Within r2SCAN, cubic Sr4Ga3Al3O12Te (space group P-43n) is found to have a largest longitudinal piezoelectric stress coefficient of 0.49 C/m², a largest longitudinal piezoelectric strain coefficient of 6.3 pC/N, a largest longitudinal piezoelectric voltage coefficient of 63.6 mV m/N, a largest piezoelectric shear coefficient of 11.0 pC/N, a hydrostatic piezoelectric coefficient of 0.0 pC/N and a largest coupling of a longitudinal thickness vibration of 1.8 %.
Within r2SCAN+rVV10, orthorhombic platinum tin selenide (PtSnSe) (space group Pmn2_1) is found to have a density of 10.08 g/cm³, an energy above competing phases of 25 meV/atom, a cohesive energy of 4.68 eV/atom and a states at Fermi level of 0.06 per eV per atom.